Formula & Symmetry & System & Functional & Result \\
\hline
Bi3Se2S2 & C2/m & - & r²SCAN+rVV10 & bulk modulus 38 GPa \\
tetragonal Sc$_{3}$Ni$_{2}$Cu & P4/mmm, no. 123 & - & r2SCAN meta-GGA & resistivity times mean free path along worst axis 11.2 ×10⁻¹⁶ Ω m² \\
Sr2IrPtIn4 & Amm2 & - & r2SCAN meta-GGA & bulk modulus 60 GPa \\
Nb2AuSn & I4/mmm & 119Sn Mössbauer spectrum & r2SCAN meta-GGA & isomer shift against CaSnO3 or SnO2 (Sn) 1.46 mm/s; quadrupole splitting (Sn) 1.33 mm/s; field gradient Vzz (Sn) -16.0 ×10²¹ V/m²; field gradient's asymmetry (Sn) 0.00 \\
UNb3O10 & Fddd & - & r²SCAN+U shifted to the HSE06 gap & refractive index at 589 nm (along a) 2.29; refractive index at 589 nm (along b) 2.28; refractive index at 589 nm (along c) 2.36 \\
tetragonal EuOBr & P4/nmm, no. 129 & - & r²SCAN+rVV10 & bulk over shear modulus 1.45; longitudinal sound speed 3.36 km/s; transverse sound speed 2.02 km/s; mean sound speed 2.23 km/s; Debye temperature 243 K; minimum lattice thermal conductivity 0.55 W/(m K) \\
trigonal PbB$_{12}$H$_{12}$ & P31c, no. 159 & - & HSE06 hybrid DFT & theoretical band gap 4.91 eV \\
tetragonal BaPd$_{4}$Ag$_{2}$ & I4/mmm, no. 139 & - & r2SCAN meta-GGA & reflectance (450 nm) 45 %; reflectance (550 nm) 44 %; reflectance (633 nm) 47 %; reflectance (650 nm) 47 % \\
La2Ag4ZnGa3 & P-4m2 & - & r2SCAN meta-GGA & absorption of a small sphere in water (400 to 700 nm) 27 μm²/μm³; absorption of a small sphere in water (700 to 1350 nm) 5.3 μm²/μm³ \\
triclinic C$_{5}$H$_{15}$NO$_{7}$P$_{2}$ & P$\bar{1}$, no. 2 & - & r²SCAN+rVV10 & distance to the next valence band 0.00 eV \\
hexagonal CsDyS$_{2}$ & P6$_{3}$/mmc, no. 194 & - & r²SCAN+rVV10 & elastic constant (C11) 86.3 GPa; elastic constant (C12) 29.1 GPa; elastic constant (C13) 27.1 GPa; elastic constant (C33) 95.2 GPa; elastic constant (C44) 27.1 GPa \\
hexagonal Sr$_{2}$NI & P6$_{3}$/mmc, no. 194 & - & r²SCAN+rVV10 & mean Bader charge (Sr) 1.42 e; mean Bader charge (N) -2.01 e; mean Bader charge (I) -0.82 e \\
monoclinic Li$_{3}$Co$_{3}$CrO$_{8}$ & C2/m, no. 12 & - & r²SCAN+U & formation energy -1.73 eV/atom \\
monoclinic Ba₂CeCu₂Te₅ & C2/m & - & r²SCAN+rVV10 & mean Bader charge (Ba) 1.40 e; mean Bader charge (Ce) 1.67 e; mean Bader charge (Cu) 0.18 e; mean Bader charge (Te) -0.97 e \\
rhombohedral Rb₂CeCu₃F₁₂ & R3̄m & - & r²SCAN+U & quadrupole coupling size (Cu) 122 MHz; highest NQR line (Cu) 61.3 MHz \\
tetragonal Tl$_{5}$Hg$_{2}$I$_{4}$Br$_{5}$ & I4/mcm, no. 140 & - & r²SCAN+rVV10 shifted to the HSE06 gap & onset of direct absorption at 1 per μm 2.93 eV; theoretical onset above band gap 0.13 eV; onset of direct absorption at 10 per μm 3.05 eV; direct absorption at 589 nm 0.00 per μm; efficiency of an ideal solar cell 0.5 μm thick by direct absorption 5.3 % \\